Calculated properties

Crystal & Space group & Case & Functional & Mean distance to the closest neighbouring atom [angstrom] & Film thickness measured between the outermost atomic centers [angstrom] & Shortest interatomic distance [angstrom] \\
\hline
HfCu & Pm-3m & (110) surface, 9.0 Å film & PBEsol & 2.637 & 6.796 & 2.625 \\